Calculations on TaCl$_3$(OH)(g) dissociating to TaCl$_3$(g) and OH(g) with CCSD(T)//ωB97X-D3(BJ) (remark: not checked against measurements; a ground state's spin is unsure) yield a ΔE$_{diss}$(0 K) of 4.83 eV.
With r²SCAN-D4//ωB97X-D3(BJ), we obtain for the gas-phase reaction Si(CH3)3(NHSi(CH3)3) + Si(NH2)4 → Si(CH3)3(NHSi(NH2)3) + Si(CH3)3(NH2) (second reactant: a molecular model of an amino group; surface modeled: silicon nitride) (remark: not checked against measurements) a ΔH$_{rxn}$ at 298 K of 0.7 kJ mol⁻¹.
Calculations on tin on a lattice site neighboring nitrogen on a lattice site (Sn$_{Si}$–N$_{Si}$) in Si (charge 0, spin 1/2, about C3v symmetry, nucleus: N with 3 Si at 1.86 to 1.87 Å, part of the defect, 2.84 Å from the atom with the most spin) with HSE06 yield a ¹⁴N HFC principal value A$_{ii}$ (lowest in magnitude) of 79.4 MHz, an intermediate-magnitude principal value of the ¹⁴N hyperfine tensor of 79.4 MHz, an A(¹⁴N) principal value (largest in magnitude) of 90.7 MHz and a core polarisation term of the ¹⁴N isotropic HFCC of -2.22 MHz.
With scalar-relativistic r²SCAN, we obtain for a pair of neutral Ca and Au atoms in vacuum (lowest electronic state found, the interaction energy over the bare nuclei's repulsion) (remark: not checked against measurements) a screening function φ(1.3 Å) of 0.00234, a screening function φ(1.4 Å) of 0.00161, a screening function φ(1.5 Å) of 0.00109, a screening function φ(1.6 Å) of 0.000711, a screening function φ(1.8 Å) of 0.000223 and a screening function φ(2 Å) of -5.09e-05.
With ωB97X-D3(BJ), we obtain for gaseous CoCl2(PMe3)⁺ (triplet, cation of: dichloro(trimethylphosphine)cobalt) a Hirshfeld charge on Co of 0.37 e, a q$_{Hirshfeld}$ per Cl atom of -0.10 e, a Hirshfeld charge on the trimethylphosphine ligand of 0.83 e, a Hirshfeld ρ$_s$(Co) of 2.08, a lowest Hirshfeld spin population on a single Cl atom of 0.07 and a maximum Hirshfeld spin population ρ$_s$(Cl) of 0.08.
With B3LYP-D4/C-PCM, we obtain for the second intermediate in the aqueous cleavage of the Ge-Ge bond of GeH(OH)2-GeH3 (a cluster model of germanium) by OH⁻ (3 further explicit waters, etchant at 1 mol/L, associative path; at this point: with the bond broken and a new group on the center) a Ge–Ge(leaving group) distance of 4.399 angstrom.
Calculations on a surface Ta atom (bonded to 5 N, and to C of the adsorbate; 0.5 Å below the adsorbate-free surface's top heavy atom) beside reacted acetylacetone (enol) (split into C5H7O (on Ta) and OH (on Ta)) on distorted form of the adsorbate-free c-TaN(100) surface (coverage 0.65 per nm²) with r²SCAN ΔSCF on r²SCAN+rVV10 geometries (remark: its lab check passed, but had no case like this; the thin slab distorts; the surface is metastable, as it has a lower form; the slab is probably too thin, so it may be 0.4 eV off; other products may be lower) yield a ΔBE(Ta 4f7/2) vs. the substrate peak of -0.50 eV, an initial-state term of ΔE$_B$(Ta 4f7/2) relative to the substrate line of -0.68 eV and a final-state relaxation term in BE(Ta 4f7/2) − BE(substrate Ta 4f7/2) of 0.18 eV.
Calculations on Y-substituted Ga$_{0.75}$Sc$_{0.25}$N in the zinc blende structure, with an Y cation site fraction of 2.08% (stress-free, one quasi-random Ga35Sc12YN48 cell) with r2SCAN (remark: not checked against measurements) yield a lattice parameter a of 4.609 angstrom.